{"formula": "PbBaBr₂F₂", "sg": "P4mm", "xc": "r2SCAN shifted to the HSE06 gap+SOC", "threshold energy for direct absorption of 1 per micrometer [eV]": 3.90, "calculated absorption onset relative to the band gap [eV]": 0.10, "threshold energy for direct absorption of 10 per micrometer [eV]": 4.23, "coefficient of direct absorption for 589 nm light [per μm]": 0.00, "ideal solar cell efficiency for a 0.5 μm thick absorber with direct absorption only [%]": 0.1}
{"formula": "V₂HfSrO₈", "sg": "C2/m", "xc": "r2SCAN shifted to the HSE06 gap", "threshold energy for direct absorption of 1 per micrometer [eV]": 4.75, "calculated absorption onset relative to the band gap [eV]": 0.14, "threshold energy for direct absorption of 10 per micrometer [eV]": 5.26, "coefficient of direct absorption for 589 nm light [per μm]": 0.00, "ideal solar cell efficiency for a 0.5 μm thick absorber with direct absorption only [%]": 0.0}
{"formula": "Hg₂KCs₃H₈", "sg": "P-3m1", "xc": "r2SCAN shifted to the HSE06 gap", "threshold energy for direct absorption of 1 per micrometer [eV]": 4.58, "calculated absorption onset relative to the band gap [eV]": 0.32, "threshold energy for direct absorption of 10 per micrometer [eV]": 4.80, "coefficient of direct absorption for 589 nm light [per μm]": 0.00, "ideal solar cell efficiency for a 0.5 μm thick absorber with direct absorption only [%]": 0.0}
{"formula": "CaMn(PO4)2", "sg": "C2/m", "xc": "r2SCAN+U shifted to the HSE06 gap", "threshold energy for direct absorption of 1 per micrometer [eV]": 3.21, "calculated absorption onset relative to the band gap [eV]": 0.12, "threshold energy for direct absorption of 10 per micrometer [eV]": 3.53, "coefficient of direct absorption for 589 nm light [per μm]": 0.00, "ideal solar cell efficiency for a 0.5 μm thick absorber with direct absorption only [%]": 2.8}
{"formula": "GaSbO₄", "sg": "Cmmm", "xc": "r2SCAN shifted to the HSE06 gap", "threshold energy for direct absorption of 1 per micrometer [eV]": 3.80, "calculated absorption onset relative to the band gap [eV]": 0.75, "threshold energy for direct absorption of 10 per micrometer [eV]": 5.02, "coefficient of direct absorption for 589 nm light [per μm]": 0.00, "ideal solar cell efficiency for a 0.5 μm thick absorber with direct absorption only [%]": 0.3}
{"formula": "Hg₃FrF₇", "sg": "C2/m", "xc": "r2SCAN shifted to the HSE06 gap", "threshold energy for direct absorption of 1 per micrometer [eV]": 3.47, "calculated absorption onset relative to the band gap [eV]": 0.55, "threshold energy for direct absorption of 10 per micrometer [eV]": 4.80, "coefficient of direct absorption for 589 nm light [per μm]": 0.00, "ideal solar cell efficiency for a 0.5 μm thick absorber with direct absorption only [%]": 1.8}
{"formula": "Li2VF5", "sg": "C2/c", "xc": "r2SCAN+U shifted to the HSE06 gap", "threshold energy for direct absorption of 1 per micrometer [eV]": 6.30, "calculated absorption onset relative to the band gap [eV]": 2.55, "threshold energy for direct absorption of 10 per micrometer [eV]": 7.14, "coefficient of direct absorption for 589 nm light [per μm]": 0.00, "ideal solar cell efficiency for a 0.5 μm thick absorber with direct absorption only [%]": 0.1}
{"formula": "Gd2Zn(SO4)2(TeO3)2", "sg": "P-1", "xc": "r2SCAN shifted to the HSE06 gap", "threshold energy for direct absorption of 1 per micrometer [eV]": 5.97, "calculated absorption onset relative to the band gap [eV]": 0.19, "threshold energy for direct absorption of 10 per micrometer [eV]": 6.45, "coefficient of direct absorption for 589 nm light [per μm]": 0.00, "ideal solar cell efficiency for a 0.5 μm thick absorber with direct absorption only [%]": 0.0}
{"formula": "Be2(BO3)(OH)", "sg": "Pbca", "xc": "r2SCAN shifted to the HSE06 gap", "threshold energy for direct absorption of 1 per micrometer [eV]": 8.40, "calculated absorption onset relative to the band gap [eV]": 0.62, "threshold energy for direct absorption of 10 per micrometer [eV]": 9.33, "coefficient of direct absorption for 589 nm light [per μm]": 0.00, "ideal solar cell efficiency for a 0.5 μm thick absorber with direct absorption only [%]": 0.0}
{"formula": "VPbCa₂Cl₈", "sg": "P2/m", "xc": "r2SCAN+U+rVV10 shifted to the HSE06 gap", "threshold energy for direct absorption of 1 per micrometer [eV]": 4.53, "calculated absorption onset relative to the band gap [eV]": 0.83, "threshold energy for direct absorption of 10 per micrometer [eV]": 5.65, "coefficient of direct absorption for 589 nm light [per μm]": 0.00, "ideal solar cell efficiency for a 0.5 μm thick absorber with direct absorption only [%]": 0.1}
{"formula": "C16H12N4O22Rb2U", "sg": "P-1", "xc": "r2SCAN+U shifted to the HSE06 gap", "threshold energy for direct absorption of 1 per micrometer [eV]": 4.20, "calculated absorption onset relative to the band gap [eV]": 0.10, "threshold energy for direct absorption of 10 per micrometer [eV]": 4.61, "coefficient of direct absorption for 589 nm light [per μm]": 0.00, "ideal solar cell efficiency for a 0.5 μm thick absorber with direct absorption only [%]": 0.0}
{"formula": "CdBa₂Si₂O₇", "sg": "P-42₁m", "xc": "r2SCAN shifted to the HSE06 gap", "threshold energy for direct absorption of 1 per micrometer [eV]": 5.68, "calculated absorption onset relative to the band gap [eV]": 0.62, "threshold energy for direct absorption of 10 per micrometer [eV]": 6.38, "coefficient of direct absorption for 589 nm light [per μm]": 0.00, "ideal solar cell efficiency for a 0.5 μm thick absorber with direct absorption only [%]": 0.0}
{"formula": "CsRb5H6", "sg": "C2/m", "xc": "r2SCAN+rVV10 shifted to the HSE06 gap", "threshold energy for direct absorption of 1 per micrometer [eV]": 3.73, "calculated absorption onset relative to the band gap [eV]": 0.01, "threshold energy for direct absorption of 10 per micrometer [eV]": 3.99, "coefficient of direct absorption for 589 nm light [per μm]": 0.00, "ideal solar cell efficiency for a 0.5 μm thick absorber with direct absorption only [%]": 0.5}
{"formula": "CaLiPO₄", "sg": "P31c", "xc": "r2SCAN shifted to the HSE06 gap", "threshold energy for direct absorption of 1 per micrometer [eV]": 7.90, "calculated absorption onset relative to the band gap [eV]": 0.95, "threshold energy for direct absorption of 10 per micrometer [eV]": 8.38, "coefficient of direct absorption for 589 nm light [per μm]": 0.00, "ideal solar cell efficiency for a 0.5 μm thick absorber with direct absorption only [%]": 0.0}
{"formula": "CuC₂O₂N₂H₁₀Cl₂", "sg": "P-1", "xc": "r2SCAN+rVV10 shifted to the HSE06 gap", "threshold energy for direct absorption of 1 per micrometer [eV]": 3.55, "calculated absorption onset relative to the band gap [eV]": 0.09, "threshold energy for direct absorption of 10 per micrometer [eV]": 3.60, "coefficient of direct absorption for 589 nm light [per μm]": 0.00, "ideal solar cell efficiency for a 0.5 μm thick absorber with direct absorption only [%]": 0.9}
{"formula": "Sc₄MgCaS₈", "sg": "R3m", "xc": "r2SCAN shifted to the HSE06 gap", "threshold energy for direct absorption of 1 per micrometer [eV]": 3.38, "calculated absorption onset relative to the band gap [eV]": 0.22, "threshold energy for direct absorption of 10 per micrometer [eV]": 3.55, "coefficient of direct absorption for 589 nm light [per μm]": 0.00, "ideal solar cell efficiency for a 0.5 μm thick absorber with direct absorption only [%]": 2.0}
{"formula": "Y₂DyK₃S₆", "sg": "C2/m", "xc": "r2SCAN+rVV10 shifted to the HSE06 gap", "remark": "4f levels left out", "threshold energy for direct absorption of 1 per micrometer [eV]": 3.98, "calculated absorption onset relative to the band gap [eV]": 0.72, "threshold energy for direct absorption of 10 per micrometer [eV]": 4.05, "coefficient of direct absorption for 589 nm light [per μm]": 0.00, "ideal solar cell efficiency for a 0.5 μm thick absorber with direct absorption only [%]": 0.0}
{"formula": "BaNpP₂O₈", "sg": "C2/c", "xc": "r2SCAN shifted to the HSE06 gap", "threshold energy for direct absorption of 1 per micrometer [eV]": 3.91, "calculated absorption onset relative to the band gap [eV]": 0.06, "threshold energy for direct absorption of 10 per micrometer [eV]": 5.57, "coefficient of direct absorption for 589 nm light [per μm]": 0.00, "ideal solar cell efficiency for a 0.5 μm thick absorber with direct absorption only [%]": 0.1}
{"formula": "(NH4)2SrFe(CN)6", "sg": "P21/c", "xc": "r2SCAN+rVV10 shifted to the HSE06 gap", "threshold energy for direct absorption of 1 per micrometer [eV]": 5.96, "calculated absorption onset relative to the band gap [eV]": 0.05, "threshold energy for direct absorption of 10 per micrometer [eV]": 6.03, "coefficient of direct absorption for 589 nm light [per μm]": 0.00, "ideal solar cell efficiency for a 0.5 μm thick absorber with direct absorption only [%]": 0.0}
{"formula": "Fr2BeTe2", "sg": "Ibam", "xc": "r2SCAN+rVV10 shifted to the HSE06 gap", "threshold energy for direct absorption of 1 per micrometer [eV]": 3.00, "calculated absorption onset relative to the band gap [eV]": 0.26, "threshold energy for direct absorption of 10 per micrometer [eV]": 3.34, "coefficient of direct absorption for 589 nm light [per μm]": 0.00, "ideal solar cell efficiency for a 0.5 μm thick absorber with direct absorption only [%]": 4.3}
{"formula": "GaInCa₂F₈", "sg": "P2/m", "xc": "r2SCAN shifted to the HSE06 gap", "threshold energy for direct absorption of 1 per micrometer [eV]": 3.77, "calculated absorption onset relative to the band gap [eV]": 0.38, "threshold energy for direct absorption of 10 per micrometer [eV]": 3.81, "coefficient of direct absorption for 589 nm light [per μm]": 0.00, "ideal solar cell efficiency for a 0.5 μm thick absorber with direct absorption only [%]": 0.3}
{"formula": "C₁₆H₂₂N₂", "sg": "P-1", "xc": "r2SCAN+rVV10 shifted to the HSE06 gap", "threshold energy for direct absorption of 1 per micrometer [eV]": 4.25, "calculated absorption onset relative to the band gap [eV]": 0.10, "threshold energy for direct absorption of 10 per micrometer [eV]": 4.28, "coefficient of direct absorption for 589 nm light [per μm]": 0.00, "ideal solar cell efficiency for a 0.5 μm thick absorber with direct absorption only [%]": 0.0}
{"formula": "HgNa₄Br₄", "sg": "I4/m", "xc": "r2SCAN+rVV10 shifted to the HSE06 gap", "threshold energy for direct absorption of 1 per micrometer [eV]": 5.03, "calculated absorption onset relative to the band gap [eV]": 0.09, "threshold energy for direct absorption of 10 per micrometer [eV]": 5.16, "coefficient of direct absorption for 589 nm light [per μm]": 0.00, "ideal solar cell efficiency for a 0.5 μm thick absorber with direct absorption only [%]": 0.0}
{"formula": "MgN₂O₆", "sg": "P-3m1", "xc": "r2SCAN+rVV10 shifted to the HSE06 gap", "threshold energy for direct absorption of 1 per micrometer [eV]": 5.31, "calculated absorption onset relative to the band gap [eV]": 1.41, "threshold energy for direct absorption of 10 per micrometer [eV]": 6.23, "coefficient of direct absorption for 589 nm light [per μm]": 0.00, "ideal solar cell efficiency for a 0.5 μm thick absorber with direct absorption only [%]": 0.0}
{"formula": "ZrYF₇", "sg": "P2₁", "xc": "r2SCAN shifted to the HSE06 gap", "threshold energy for direct absorption of 1 per micrometer [eV]": 8.65, "calculated absorption onset relative to the band gap [eV]": 0.23, "threshold energy for direct absorption of 10 per micrometer [eV]": 8.76, "coefficient of direct absorption for 589 nm light [per μm]": 0.00, "ideal solar cell efficiency for a 0.5 μm thick absorber with direct absorption only [%]": 0.0}
{"formula": "SnBa₂S₄", "sg": "Ama2", "xc": "r2SCAN+rVV10 shifted to the HSE06 gap", "threshold energy for direct absorption of 1 per micrometer [eV]": 3.61, "calculated absorption onset relative to the band gap [eV]": 0.05, "threshold energy for direct absorption of 10 per micrometer [eV]": 3.85, "coefficient of direct absorption for 589 nm light [per μm]": 0.00, "ideal solar cell efficiency for a 0.5 μm thick absorber with direct absorption only [%]": 0.9}
{"formula": "MnRa₂F₆", "sg": "P-3m1", "xc": "r2SCAN+U shifted to the HSE06 gap", "threshold energy for direct absorption of 1 per micrometer [eV]": 6.48, "calculated absorption onset relative to the band gap [eV]": 1.08, "threshold energy for direct absorption of 10 per micrometer [eV]": 8.83, "coefficient of direct absorption for 589 nm light [per μm]": 0.00, "ideal solar cell efficiency for a 0.5 μm thick absorber with direct absorption only [%]": 0.0}
{"formula": "WGdO₄Br", "sg": "P-1", "xc": "r2SCAN shifted to the HSE06 gap", "threshold energy for direct absorption of 1 per micrometer [eV]": 4.13, "calculated absorption onset relative to the band gap [eV]": 0.46, "threshold energy for direct absorption of 10 per micrometer [eV]": 5.14, "coefficient of direct absorption for 589 nm light [per μm]": 0.00, "ideal solar cell efficiency for a 0.5 μm thick absorber with direct absorption only [%]": 0.0}
{"formula": "UPm₂Rb₂S₆", "sg": "C2/m", "xc": "r2SCAN+rVV10 shifted to the HSE06 gap", "remark": "4f levels left out", "threshold energy for direct absorption of 1 per micrometer [eV]": 2.88, "calculated absorption onset relative to the band gap [eV]": 0.10, "threshold energy for direct absorption of 10 per micrometer [eV]": 4.46, "coefficient of direct absorption for 589 nm light [per μm]": 0.00, "ideal solar cell efficiency for a 0.5 μm thick absorber with direct absorption only [%]": 3.7}
{"formula": "MnTeCl6", "sg": "C2/m", "xc": "r2SCAN+U+rVV10 shifted to the HSE06 gap", "threshold energy for direct absorption of 1 per micrometer [eV]": 3.44, "calculated absorption onset relative to the band gap [eV]": 0.04, "threshold energy for direct absorption of 10 per micrometer [eV]": 3.44, "coefficient of direct absorption for 589 nm light [per μm]": 0.00, "ideal solar cell efficiency for a 0.5 μm thick absorber with direct absorption only [%]": 1.5}
{"formula": "LaPbKBr₆", "sg": "P-31c", "xc": "r2SCAN+rVV10 shifted to the HSE06 gap", "threshold energy for direct absorption of 1 per micrometer [eV]": 5.20, "calculated absorption onset relative to the band gap [eV]": 0.05, "threshold energy for direct absorption of 10 per micrometer [eV]": 5.75, "coefficient of direct absorption for 589 nm light [per μm]": 0.00, "ideal solar cell efficiency for a 0.5 μm thick absorber with direct absorption only [%]": 0.0}
{"formula": "CuY₂O₄", "sg": "I4/mmm", "xc": "r2SCAN shifted to the HSE06 gap", "threshold energy for direct absorption of 1 per micrometer [eV]": 3.38, "calculated absorption onset relative to the band gap [eV]": 0.80, "threshold energy for direct absorption of 10 per micrometer [eV]": 3.40, "coefficient of direct absorption for 589 nm light [per μm]": 0.00, "ideal solar cell efficiency for a 0.5 μm thick absorber with direct absorption only [%]": 1.4}